Compound & Symmetry & System & Theory & Remark & Result \\
\hline
ordered MoS$_{1.5}$Te$_{0.5}$ & P-6m2 & -1% biaxial strain in the (0001) plane & PBE+D3(BJ) & - & strain perpendicular to the (0001) plane 0.448 % \\
VZr$_3$C$_4$ & Pm-3m & -2% biaxial strain in the (110) plane & r2SCAN & - & mean atomic volume 12 Å3/atom \\
calcium subnitride & R-3m & - & LDA & - & E$_{form}$ -1.2 eV/atom \\
Y$_6$AlC$_2$Pb & P4/mmm & -3% biaxial strain in the (001) plane & r2SCAN & - & electronic density of states at the Fermi level N(E$_F$) 0.274 states/eV per atom \\
NbHfO4 & No. 115 & - & MACE-MPA-0 (machine-learned potential) & - & C$_{11}$ 354.8 GPa; C$_{12}$ 249.4 GPa; C$_{13}$ 90.13 GPa; C$_{33}$ 287.2 GPa; C$_{44}$ -53.17 GPa \\
CuPt$_2$Co & P-6m2 & - & PBEsol & - & mean atomic volume 13 Å3/atom \\
Hf5CuSn3 & P63/mcm & -1.2% uniaxial strain along [0001] & PBEsol & - & mean lateral strain ε$_{lat}$ 0.242 % \\
B2 cobalt monosilicide & - & - & rSCAN & doubtful: it includes the strain energy of another functional's geometry & ΔE relative to P213 167.8 meV/atom \\
GeBiSbSe$_4$ & R3m & on the lattice of SnBiSbSe4 & rev-vdW-DF2 & doubtful: the gap is so narrow that the bands may be inverted & hole effective mass (harmonic mean over directions) 0.634 m_e \\
Al$_2$Ag$_3$Ni$_3$ & R3m & at 20 GPa & optB88-vdW & - & electronic density of states near the Fermi level (within about 0.2 eV) 0.454 states/eV per atom \\
tungsten mononitride & P6$_3$/mmc & - & PBEsol & without LO-TO splitting & maximum zone-center phonon frequency (no LO-TO splitting) 628 cm-1 \\
NiCoSi$_4$ & R-3m & -1.5% uniaxial strain along [0001] & revTPSS & - & calculated bandgap energy 0.0 eV \\